First-principles data

intermediate in the aqueous cleavage of the Si-Si bond of Si(SiH3)3-SiH3 (a cluster model of silicon) by HF, 3 further explicit waters, etchant at 1 mol/L, associative path; at this point: adduct by ωB97M-V/SMD//B3LYP-D4 -> Si(central)–Si(leaving) Wiberg index 0.66, IAO net charge q(Si) of the central atom 0.31 e, IAO charge on the leaving Si 0.11 e, Wiberg bond index of the newly formed Si–F bond 0.33
reaction Ru(acac)3* → Ru(CH3C(O)CHC(CH2)O)(acac)2* + H* on Ru(0001) precovered with 0.6 acac per nm², 1.59 nm² cell, acac: acetylacetonate by RPBE//rev-vdW-DF2 (remark: the reactant is unbound in this method, so this means little) -> activation energy from the adsorbed reactant 0.21 eV
bare Pt(111) surface, one impact of a neutral 4 eV Xe atom, incident at 45° from the normal, on a line that passes 1.37 Å from Pt at the top and 0.74 Å from Pt at the top, slab at 0 K, depths below the host's highest atom, negative above it by r2SCAN molecular dynamics (remark: one trajectory, not a mean) -> projectile depth after 1.3 fs -4.39 angstrom, projectile depth after 27.2 fs -3.93 angstrom, projectile depth after 53.7 fs -3.47 angstrom, projectile depth after 80.2 fs -3.00 angstrom, projectile depth after 107.3 fs -2.55 angstrom, projectile depth after 136.3 fs -2.18 angstrom
Ce in place of Hf at the 180° domain wall on (100) in polar orthorhombic (Pca21) HfO2, with the tetragonal pattern kept and the polar layers in register, charge 0, defect at (0, 0, 0) of the non-polar parent's cell, one defect per 51 Å² of wall, wall moving with oxygen staying in its cation tetrahedron by r2SCAN on r2SCAN+rVV10 geometries (remark: not checked against measurements; depends on the cell's width) -> intrinsic domain-wall motion barrier (no defect) for the same wall area 0.321 eV
an N vacancy near the interface of SiO2 on GaN(1-100), 1.8 Å into the GaN from interface 2, at a site bonded to 4 Ga by DFT-r2SCAN (remark: one site in one model; the defect moves or rebonds away from this site; the same calculation in HSE06 missed its lab check) -> effective U for charge state 0 -0.98 eV
one Na atom on free-standing monolayer 1H-MoS2 with one S vacancy in the upper face by rev-vdW-DF2 on r2SCAN+rVV10 geometries (remark: not checked against measurements) -> activation energy for passing through the sheet from above, starting from the landing site 7.50 eV, penetration barrier from below, relative to the landing site 7.20 eV
the gas-phase reaction AsH2(NMe2) → AsH + HNMe2 by r2SCAN-D4//PBE0-D3(BJ) (remark: not checked against measurements; the products need a change of spin) -> one-step activation enthalpy at 298 K 161.2 kJ/mol
In-Ga-Zn oxide (amorphous, 1:1:2 metal atomic ratio), O atom (neighbours Zn at 2.03 Å (which has 3 O), In at 2.11 Å (4 O), In at 2.19 Å (6 O), In at 2.25 Å (6 O); 2.56 Å from the defect) at interstitial H (charge -1; as H on metal; nearest metals Zn at 1.7 Å, In at 2.0 Å, Zn at 2.5 Å, Ga at 3.1 Å and Zn at 3.1 Å) by LAK ΔSCF on r2SCAN geometries (remark: not checked against measurements; a learned potential made the glass; usually not the lowest form at this charge; without the cell's charged background, about 0.2 eV higher per unit of positive charge) -> O 1s BE shift vs. mean O BE of the defect-free film -0.34 eV
Si0.5Ge0.5(100)-(2×1) slab with every dimer atom bonded to a single F, etch step F2(g) → F (on a further Ge) + F (on a further Si), with the surface's Ge-Si parted (the first reaction of F2 near the Si-Ge back bond of (*Ge)SiF3; once the site has reacted with 2 F2), at a site where one Ge atom starts bonded to Si at 2.36, Ge at 2.43, Ge at 2.44, Ge at 2.45 Å, 1.22 nm² cell by rev-vdW-DF2//r2SCAN+rVV10 (remark: r2SCAN+rVV10 missed its lab check on barriers; another bond may react more easily; one random arrangement of the alloy; the saddle may be that of another motion) -> intrinsic activation energy (relative to the adsorbed reactant) 0.08 eV, ETS relative to the separated reactants -0.02 eV, Eb,rev 7.15 eV, overall activation barrier (maximum energy increase from any state to a subsequent one) 0.08 eV
elementary step Rh(C2H5)F* → RhF* + C2H5* on RhAl(110) with mixed Al/Rh termination by rev-vdW-DF2 (remark: further bonds break past the saddle) -> rhodium-carbon distance in the activated complex (bond being broken) 3.43 angstrom, TS imaginary mode frequency with a frozen slab (absolute value) 12 cm-1, Bader charge on the adsorbate in the transition state (net) -1.65 e, ZPE difference between transition state and initial state 0.00 eV
(110) 180° domain wall in orthorhombic Pca21 Hf0.75Zr0.25O2, with the tetragonal pattern kept and the polar layers shifted by half a cell, cations ordered with one Zr in each 12-atom cell by r2SCAN+rVV10 (remark: not checked against measurements; the cell's two walls differ) -> EDW 426.4 mJ/m², areal energy barrier for the whole domain wall to move by one step, oxygen not leaving its cation tetrahedron 31.8 mJ/m², field needed for barrier-free propagation of the wall as a whole at T = 0 K (oxygen stays in the same cation tetrahedron) 2.1 MV/cm
Cl on S's site near the interface of amorphous HfO2 on monolayer MoS2, 1.3 Å into the monolayer MoS2 from interface 1 by HSE06+D3(BJ) (remark: one site in one model; includes a wider rearrangement of the stack; this method missed its lab check) -> E(+1/0) − Ev, 1L-MoS2 1.65 eV
initially bare anatase TiO2(101), after replacing 0.9 O per nm² by S, 1.16 nm² cell by r2SCAN+rVV10 -> mean QTAIM (Bader) atomic charge of added S bonded to 2 Ti -0.86 e, d(S-Ti), mean for added S bonded to 2 Ti 2.311 angstrom
cubic Si [Fd-3m], C replacing Si at the coherent twin interface with (111) twin plane, charge 0, relative to its site in the bulk by PBEsol on rescaled r2SCAN geometries (VASP) (remark: not checked against measurements) -> site energy at 1.2 Å from the fault center (hexagonal stacking) 0.031 eV, site energy at 2.0 Å from the fault center (cubic stacking) -0.005 eV, site energy at 5.1 Å from the fault center (cubic stacking) -0.004 eV
antipolar orthorhombic Pbca HfO2 with a calcium cation fraction of 3.12% and a compensating oxygen-vacancy concentration of 1.56% of O sites, clamped to the polar phase's (001) plane at -3% biaxial strain, in its own lowest orientation, one quasi-random Hf31CaO63 cell by DFT-PBEsol (remark: not checked against measurements) -> film energy relative to the polar orthorhombic phase (Pca2_1) film -86.3 meV per formula unit
amorphous SiO2 with 4.1 OH per nm², reaction O-H* + Hf(OiPr)4 → O-Hf(OiPr)3* + iPrOH (Hf(OiPr)4 = tetraisopropoxohafnium) at a full inhibitor layer of acetic acid (bound by AcOH + OH* → C2H3O2* + H2O; 3.4 per nm²), 1.45 nm² cell by ωB97M-V//r2SCAN+rVV10 (remark: not checked against measurements; from a constrained structure, not a true saddle; one patch of a glass that a learned potential made; the slab has a lower form; the true top may be higher) -> apparent activation energy relative to the separated reactants -0.85 eV, Ea from the adsorbed state 1.00 eV, ΔETS = ETS(with inhibitor) − ETS(without inhibitor), best site on each surface 0.40 eV